[r²SCAN] samarium platinum silicide SmPt2Si2 (No. 139) (remark: 4f moments left out): total magnetic moment per atom = 0.00 μB/atom
[GGA-PBE] intermetallic YScAg2 (No. 225): total magnetic moment per atom = 0.00 μB/atom
[GGA-PBE] strontium silver germanide SrAgGe (No. 62): total magnetic moment per atom = 0.00 μB/atom
[r²SCAN+U] thallium molybdenum oxide Tl2MoO6 (No. 121): total magnetic moment per atom = 0.00 μB/atom
[r²SCAN] BaPbHf2O6 (R3): total magnetic moment per atom = 0.00 μB/atom
[GGA-PBE] TlCu2S2 (I4/mmm): total magnetic moment per atom = 0.00 μB/atom
[r²SCAN] zinc iridium selenide ZnIr2Se4 (No. 164): total magnetic moment per atom = 0.00 μB/atom
[GGA-PBE] intermetallic NaPt3 (No. 221): total magnetic moment per atom = 0.00 μB/atom
[r²SCAN] calcium platinum germanide CaPtGe3 (No. 107): total magnetic moment per atom = 0.00 μB/atom
[r²SCAN+rVV10] ordered Zr0.5Ti0.5Te3 (No. 6): total magnetic moment per atom = 0.00 μB/atom
[r²SCAN] SrHgCdF6 (P3m1): total magnetic moment per atom = 0.00 μB/atom
[r²SCAN] Ni6InPo2 (I4mm): total magnetic moment per atom = 0.00 μB/atom
[r²SCAN+rVV10] Zn2(AsO4)(OH) (Pnnm): total magnetic moment per atom = 0.00 μB/atom
[r²SCAN] intermetallic RhSn4 (No. 152): total magnetic moment per atom = 0.00 μB/atom
[r²SCAN] rubidium aluminum molybdenum oxide RbAlMo2O8 (No. 147): total magnetic moment per atom = 0.00 μB/atom
[r²SCAN] TiCoGa5 (P4/mmm): total magnetic moment per atom = 0.00 μB/atom